| compound | symmetry | system | functional | remark | result | observed |
|---|---|---|---|---|---|---|
| lead metaniobate | C2/m | (001) biaxial strain, ε = -3% | MACE-MPA-0 (machine-learned potential) | without LO-TO splitting | highest Γ-point phonon frequency 796 1/cm | - |
| InGaSSe | Cm | (001) biaxial strain, ε = -2.25% | DFT-LDA | doubtful: it relaxed to a cell whose proportions differ from the given one's by over 8% | volume 22.1 Å³/atom | - |
| AlN | F-43m | -1.5% biaxial strain in the (001) plane | r2SCAN meta-GGA | - | density ρ 3.318 g/cm^3; average distance from each atom to its closest neighbor 1.882 angstrom; minimum distance from Al to its nearest neighbors 1.882 angstrom; d_max from Al to its first coordination shell 1.882 angstrom; strain perpendicular to the (001) plane 1.525 % | unstrained AlN (hexagonal, P63mc): density 3.255 g/cm³ (298 K) |
| HfCuCd | P4/nmm | - | AM05 | - | volume 18.1 Å³/atom | - |